Crystal, Symmetry, System, Theory, Remark, E_form [eV]
IrCoAl4, P4/mmm, "neutral Al vacancy, 24-atom cell, from the pure elements", DFT-PBE, doubtful: it includes the strain energy of another functional's geometry, 1.72
Au₂ZnSiO₄, P3̄m1, "V_Zn⁰ defect, supercell size: 32 atoms, reference: pure elements", r2SCAN+D4, doubtful: it includes the strain energy of another functional's geometry, 5.79
clausthalite (PbSe), -, "Se_Pb⁰ defect, in the lead-rich limit, using a cell of 32 atoms", TPSS, doubtful: it includes the strain energy of another functional's geometry, 3.86
zinc-blende SiSn, -, "Liᵢ⁰ defect, in the silicon-rich limit, using a cell of 32 atoms", DFT-PBEsol, -, 0.04
Li₂TaNbO₆, R3, "V_Nb⁰ defect, supercell size: 40 atoms, reference: pure elements", DFT (LDA), -, 18.93
GeSi₇, R3m, "V_Ge⁰ defect, in the germanium-rich limit, using a cell of 32 atoms", DFT (LDA), -, 3.18
Al₄BAs₅, R3m, "V_Al⁰ defect (site 3 of 4), supercell size: 40 atoms, reference: pure elements", DFT-PBE, doubtful, 3.14
WRh₃, P6₃/mmc, "V_W⁰ defect, in-plane strain: +1% biaxial, plane: (0001), cell size: 24 atoms, μ_Rh at the Rh-rich limit", AM05, doubtful: it includes the strain energy of another functional's geometry, 2.49
C, C2/m, "V_C⁰ defect (site 1 of 2), supercell size: 36 atoms, reference: pure elements", DFT (LDA), doubtful: it includes the strain energy of another functional's geometry, 8.35
Cu₂ZnSiSe₄, I4̄, "Zn_Si⁰ defect, supercell size: 32 atoms, reference: pure elements", DFT-PBE, doubtful: it includes the strain energy of another functional's geometry, 0.28
α-quartz GeO₂, P3₂21, "V_O⁰ defect, in the oxygen-rich limit, using a cell of 27 atoms", PW91, doubtful: it includes the strain energy of another functional's geometry, 2.79
Hf3Ti3N4O6, Amm2, "neutral Hf-on-Ti antisite (next to 3 N and 3 O), 48-atom cell, from the pure elements", DFT-r2SCAN, doubtful, -1.08
Ti₂SSe₃, P3m1, "V_S⁰ defect, supercell size: 24 atoms, reference: pure elements", PBE+D3(BJ), -, 3.35
Al₄As₂PSb, Pm, "Al_As⁰ defect (site 1 of 2), supercell size: 32 atoms, reference: pure elements", DFT (LDA), doubtful: it includes the strain energy of another functional's geometry, 3.28
Cd2ZnS3, Cmc21, "neutral Cd-on-Zn antisite, 24-atom cell, from the pure elements", PET-OMat-S (machine-learned potential), -, 0.35
2H-PbI₂, P3̄m1, "V_I⁰ defect, in-plane strain: -3% biaxial, plane: (0001), cell size: 27 atoms, μ_Pb at the Pb-rich limit", MACE-MPA-0 (machine-learned potential), doubtful: it includes the strain energy of another functional's geometry, 0.44
CuGaAl, F-43m, "neutral Ga vacancy, 24-atom cell, from the pure elements", PBE+D3, doubtful: it includes the strain energy of another functional's geometry, 1.85
BiSb₅Se₃Te₆, P1, "Se_Sb⁰ defect (site 1 of 5), supercell size: 30 atoms, reference: pure elements", PBE+D4, doubtful: it includes the strain energy of another functional's geometry, 1.00
NaInOS, Pmm2, "In_Na⁰ defect, supercell size: 32 atoms, reference: pure elements", MACE-MPA-0 (machine-learned potential), -, 1.50
Ga₃P₂As, P1, "V_P⁰ defect (site 3 of 4), supercell size: 24 atoms, reference: pure elements", DFT-PBEsol, -, 3.17
GeSi5N8, Pm, "neutral Si vacancy (site 2 of 5), 28-atom cell, from the pure elements", DFT-PBE, -, 11.23
Sn3Ge3N8, P-6, "neutral H interstitial, 28-atom cell, from the pure elements", PET-OMat-S (machine-learned potential), -, 2.28
CsKH₂F₄, I422, "V_Cs⁰ defect, (001) biaxial strain ε = -1.5%, 32-atom cell, relative to the pure elements", DFT-PBEsol, -, 6.47
Hf3ZrO8, I-42m, "neutral Hf vacancy (site 2 of 2), 24-atom cell, from the pure elements", DFT-PBEsol, -, 17.06
K₂Sb₄S₇, C2/c, "V_S⁰ defect (site 1 of 4), supercell size: 26 atoms, reference: pure elements", DFT-PBEsol, -, 1.43
InGaAlAs₃, Imm2, "V_Ga⁰ defect, supercell size: 30 atoms, reference: pure elements", SevenNet-0+D3(BJ) (machine-learned potential), -, 2.06
ZnCr2Se4, Fd-3m, "neutral Se vacancy, 28-atom cell, from the pure elements", DFT (LDA), doubtful: it includes the strain energy of another functional's geometry, 3.13
GaAlAs2, P3m1, "neutral As vacancy (next to 1 Al and 3 Ga), under +2.4% of biaxial strain in the (0001) plane, 32-atom cell, from the pure elements", DFT-PBE, -, 3.06
NaNCO, R3m, "V_N⁰ defect, supercell size: 52 atoms, reference: pure elements", DFT-PBE, -, 3.38
InGaAl₆N₈, Pm, "V_N⁰ defect (site 4 of 8), supercell size: 32 atoms, reference: pure elements", DFT-PBE, doubtful: it includes the strain energy of another functional's geometry, 3.97
AlN, -, "neutral N vacancy in a sheet, 32-atom cell, Al-rich", DFT-r2SCAN, doubtful: it includes the strain energy of another functional's geometry, 3.35
In₃GaN₄, P3m1, "V_Ga⁰ defect, supercell size: 32 atoms, reference: pure elements", DFT-r2SCAN, doubtful: it includes the strain energy of another functional's geometry, 5.98